{"compound": "Ru2CoAl3", "space_group": "P4/nmm", "system": "neutral Ru_Al (8-fold site), calculated in a cell of 24 atoms", "method": "HISS", "remark": "doubtful", "net spin moment of the cell [μB]": 5.385}
{"compound": "Hf2Zr2S5Se3", "space_group": "P3m1", "system": "As_S (site 5 of 5), 1 out of 15", "method": "rVV10", "remark": "doubtful", "net spin moment of the cell [μB]": 0.121, "largest spin moment on one atom [μB]": 0.033}